Calculated properties

* (100) TiNb4 surface [C2/m, #12], t_film = 13.4 Å: HSE06 hybrid DFT work function Φ 3.55 eV
* (100) B3N2P surface [I-4m2, #119], t_film = 6.9 Å: r2SCAN meta-GGA computed bandgap 0.20 eV
* (110) Ti2WRu surface [P4/mmm, #123], t_film = 10.9 Å: optB88-vdW (remark: doubtful: it includes the strain energy of another functional's geometry) surface energy γ 2.77 J/m2
* Sc2Zr2Ag [I4/mmm, #139], neutral Sc on the Zr site (Sc_Zr), 25-atom cell, μ_i = μ_i(pure element): SevenNet-0 (machine-learned potential) energy of formation -0.05 eV
* Au3Cu12Zn10Ag2 [C2, #5], two solute atoms far from each other: r2SCAN meta-GGA d_min(Ag–Ag) 4.564 Å
* (11-20) CdInSbS surface [R3m, #160], t_film = 4.4 Å: PBEsol+D3(BJ) computed bandgap 2.13 eV
* (10-10) MgLaIr2Ge2 surface [P-3m1, #164], t_film = 11.2 Å: r2SCAN meta-GGA surface energy γ 1.58 J/m2
* Ti3Ir2Pd [P4/mmm], neutral Pd-on-Ir antisite, 24-atom cell: vdW-DF2 DOS near E_F (about ±0.4 eV) 1.120 states/eV per atom
* Sb2S2Te [R3m, #160]: r2SCAN+D3(BJ) lattice constant a 4.019 Å, lattice parameter c 28.66 Å, calculated density 5.408 g/cm^3, average nearest-neighbor distance 2.823 Å, average interlayer spacing 9.552 Å
* PdTl2Br5Cl [I4mm, #107]: HSE06 hybrid DFT formation energy from the elements -0.69 eV per atom
* BaCa3Pd [Pm-3m, #221], neutral Pd vacancy (V_Pd), 40-atom cell, μ_i = μ_i(pure element): r2SCAN+SOC (remark: doubtful: it includes the strain energy of another functional's geometry) energy of formation 1.50 eV
* (101) V2Sn surface [I4/mmm, #139], t_film = 6.1 Å: r2SCAN meta-GGA average nearest-neighbor distance 2.485 Å, vertical distance between the film's topmost and bottommost nuclei 4.431 Å, shortest interatomic distance 2.403 Å
* Ti3Ta4NbC4 [P3m1, #156], neutral Ta interstitial (Ta_i), 48-atom cell, μ_i = μ_i(pure element): r2SCAN meta-GGA energy of formation 4.44 eV
* PbBrI [R-3m, #166], neutral Pb interstitial (Pb_i), 24-atom supercell: GW (G0W0 from PBEsol) (remark: doubtful) computed widest DOS gap near the Fermi level E_F 1.283 eV
* FrNaH2 [P4/nmm, #129], neutral H vacancy (V_H) (4-fold site), 32-atom cell, μ_i = μ_i(pure element): HSE06 hybrid DFT (remark: doubtful: it includes the strain energy of another functional's geometry) energy of formation 0.95 eV
* CdCN2 [R-3m], Fe substituting for Cd, 1 in 13: DFT-LDA (remark: doubtful: it includes the strain energy of another functional's geometry) substitution energy E_sub 1.26 eV